Q: What does HSE06 hybrid DFT give for Li2Zr6BCl15 (I4/mmm)?
A: The computed electronic band gap is 1.73 eV.

Task: estimate the OFR2 result for Ca4Ag3Zn (No. 25).
Answer: calculated density 4.42 g/cm^3

Task: estimate the r²SCAN+rVV10 result for Na4HgSe3 (310) (No. 9).
Answer: surface energy γ 0.28 J/m^2

Q: What does DFT (PBEsol) give for a neutral O-site vacancy in Ba2NiScPO3 (No. 129) (under oxygen-rich conditions)?
A: The formation energy is 5.67 eV.